Crystal & Symmetry & System & Theory & Remark & Lowest plasmon energy ħω_p (highest-conductivity or averaged polarization) [eV] \\
\hline
PdY$_2$Ge$_3$ & P6/mmm & - & r2SCAN, for the best-conducting or the mean polarisation & above a zero of ε1 at 0.85 eV that is too damped to count & 15.20 \\
SnInNa$_2$ & P4/mmm & - & r2SCAN+rVV10, for the best-conducting or the mean polarisation & - & 11.01 \\
AlTaSc$_2$C$_2$ & P6$_3$/mmc & wavelength: 633, thickness: 10 & PBEsol, for the best-conducting or the mean polarisation & above a zero of ε1 at 2.34 eV that is too damped to count & 16.60 \\
Pt$_2$Lu & Fd$\bar{3}$m & - & r2SCAN, for the best-conducting or the mean polarisation & above a zero of ε1 at 1.24 eV that is too damped to count & 13.87 \\
C15 Pd$_2$Sr & - & wavelength: 633, thickness: 10 & PBEsol, for the best-conducting or the mean polarisation & above a zero of ε1 at 0.49 eV that is too damped to count & 7.87 \\
PdMg$_2$Ca & Cmcm & - & r2SCAN, for the best-conducting or the mean polarisation & - & 9.11 \\
Be$_2$Ni$_3$Si$_4$ & P$\bar{3}$m1 & - & r2SCAN, for the best-conducting or the mean polarisation & - & 2.27 \\
VYB$_4$ & Cmmm & - & r2SCAN, for the best-conducting or the mean polarisation & - & 19.83 \\
Sn$_3$Sb$_2$Te$_3$ & Pm$\bar{3}$m & - & r2SCAN, for the best-conducting or the mean polarisation & - & 5.60 \\
Pd$_5$Mg$_3$Li$_5$Ge$_5$ & R3m & wavelength: 532, thickness: 10 & PBEsol, for the best-conducting or the mean polarisation & - & 2.57 \\
CuIn2 & Fm-3m & wavelength: 633, thickness: 10 & r2SCAN, for the best-conducting or the mean polarisation & - & 11.99 \\
BaSr3As2 & P-3m1 & - & r2SCAN, for the best-conducting or the mean polarisation & - & 0.93 \\
In$_2$Mg & I4/mmm & - & r2SCAN, for the best-conducting or the mean polarisation & - & 11.37 \\
ThTe$_4$ & I4/mmm & - & r2SCAN, for the best-conducting or the mean polarisation & - & 16.58 \\
Pt$_3$Ba$_8$ & R$\bar{3}$ & - & r2SCAN, for the best-conducting or the mean polarisation & - & 7.61 \\
Ta$_2$Si$_2$CN$_4$ & P$\bar{3}$m1 & wavelength: 633, thickness: 10 & r2SCAN, for the best-conducting or the mean polarisation & - & 2.00 \\
GaPd$_2$Sr & R$\bar{3}$m & - & r2SCAN, for the best-conducting or the mean polarisation & above a zero of ε1 at 6.61 eV that is too damped to count & 10.35 \\
Ca3Ni6RuB2 & R-3m & - & r2SCAN, for the best-conducting or the mean polarisation & - & 9.63 \\
SrIn4 & I4/mmm & wavelength: 633, thickness: 10 & PBEsol, for the best-conducting or the mean polarisation & - & 10.58 \\
In$_6$Hg$_2$Ba & P4/mmm & wavelength: 633, thickness: 10 & PBEsol, for the best-conducting or the mean polarisation & - & 10.05 \\
ZnPt$_2$Li$_2$Ge$_2$ & Pmm2 & - & r2SCAN, for the best-conducting or the mean polarisation & above a zero of ε1 at 2.82 eV that is too damped to count & 15.33 \\
LiAuIn4 & P4/nbm & - & r2SCAN, for the best-conducting or the mean polarisation & - & 11.24 \\
Ba$_2$NaN & P$\bar{3}$m1 & - & r2SCAN+rVV10, for the best-conducting or the mean polarisation & - & 1.66 \\
Al$_2$Ga$_2$Li & I4/mmm & wavelength: 250, thickness: 10 & PBEsol, for the best-conducting or the mean polarisation & above a zero of ε1 at 1.36 eV that is too damped to count & 13.39 \\